Simulation summary

MnSe (manganese selenide) (space group Fm-3m) by GGA-PBE (remark: doubtful: it includes the strain energy of another functional's geometry) -> formation energy -0.26 eV/atom [expt.: MnSe (α, Fm-3m): formation enthalpy -177.9 kJ/mol (298 K)]
AlCoRuTa (space group P4mm) by GGA-PBE -> formation energy -0.48 eV/atom
WZrSi (space group P-62m) by GGA-PBEsol -> formation energy -0.59 eV/atom
Al5GaInPAs6 (space group Cm) by PET-OMAD-S (machine-learned potential) -> formation energy -0.39 eV/atom
SnCa (space group Cmcm) by PET-MAD-S 1.6 (machine-learned potential) -> formation energy -0.76 eV/atom [expt.: formation enthalpy -0.824 eV/atom (298 K)]
Al5Mg (space group C2/m) by SevenNet-0 (machine-learned potential) -> formation energy 0.02 eV/atom
LiAg (space group I41/amd) by PET-MAD-S 1.6 (machine-learned potential) -> formation energy -0.15 eV/atom
TaNbWSe6 (space group Cm) by optB88-vdW (remark: doubtful: it includes the strain energy of another functional's geometry) -> formation energy -0.74 eV/atom
Pt4S2Se5Te (space group Cm) by PBE+D3(BJ) -> formation energy -0.38 eV/atom
GaAlIn2Sb4 (space group I-42m) by LDA -> formation energy -0.11 eV/atom
Sn2Pb3S4Se (space group R3m) by GGA-PBE -> formation energy -0.49 eV/atom
GaCo2FeTi2 (space group Cmcm) by LDA (remark: doubtful: it includes the strain energy of another functional's geometry) -> formation energy -0.41 eV/atom
KCuS2 (space group Cmcm) by PET-MAD-S 1.6 (machine-learned potential) -> formation energy -0.68 eV/atom
TiSiC2 (space group P3m1) by RPBE (remark: doubtful: it includes the strain energy of another functional's geometry) -> formation energy -0.13 eV/atom
V4TiSi3 (space group I4/mcm) by r²SCAN (remark: doubtful: it includes the strain energy of another functional's geometry) -> formation energy -0.59 eV/atom
TiSi2C3 (space group P6_3mc) by PET-OMat-S (machine-learned potential) -> formation energy -0.13 eV/atom
Bi3SbSeTe5 (space group Pm) by PET-OMat-S+D3(BJ) (machine-learned potential) -> formation energy -0.21 eV/atom
Ge4STeSe2 (space group Pm) by rVV10 -> formation energy -0.24 eV/atom
Si6CSn5 (space group Cm) by GGA-PBE -> formation energy 0.28 eV/atom
Ni4GeSi3 (space group Pm) by SevenNet-0 (machine-learned potential) -> formation energy -0.45 eV/atom
Si2Ge5C (space group P-42m) by PET-OMat-S (machine-learned potential) -> formation energy 0.29 eV/atom
CuInSe2 (copper indium diselenide) (space group R3m) by PET-OMat-S (machine-learned potential) -> formation energy -0.39 eV/atom [expt.: CuInSe2 (I-42d): formation enthalpy -200 kJ/mol]
Cu4SO (space group P-43m) by r²SCAN -> formation energy -0.32 eV/atom
Sb4SSe2Te3 (space group Cm) by LDA (remark: doubtful: it includes the strain energy of another functional's geometry) -> formation energy -0.20 eV/atom